S at the bcc Mo Σ5 (310)[001] symmetric tilt GB, one solute atom per 0.78 nm² | r2SCAN (remark: only its sign was checked against measurements) | Rice-Wang change in the work of separation per solute atom (negative if embrittling) (solute at its most stable site on either fracture surface) -2.61 eV | change in the work of separation per area (solute at its most stable site on either fracture surface) -0.53 J/m²
P at the (20-21)[1-210] symmetric tilt grain boundary of hcp Ru, one solute atom per 0.72 nm² | PBEsol (remark: only its sign in r2SCAN was checked against measurements) | Rice-Wang change in the work of separation per solute atom (negative if embrittling) (solute at its most stable site on either fracture surface) -1.69 eV
grain-boundary Bi in fcc Cu, S11 (113)[1-10] symmetric tilt boundary, one solute atom per 0.85 nm² | r2SCAN (remark: only its sign was checked against measurements) | Rice-Wang change in the work of separation per solute atom (negative if embrittling) (solute at its most stable site on either fracture surface) -2.52 eV | change in the work of separation per area (solute at its most stable site on either fracture surface) -0.48 J/m²